Simulation summary

formula	symmetry	case	theory	remark	average carrier speed at the Fermi level [×10⁵ m/s]
monoclinic Co₂PdTa₄Se₁₂ (cobalt palladium tantalum selenide)	C2/m, No. 12	r²SCAN meta-GGA geometry, axes labelled c, a, b from longest to shortest	DFT (r2SCAN)	without dispersion, so weakly bound layers or chains may lie too far apart; its Fermi surface is small, so slight doping could change this greatly	5.17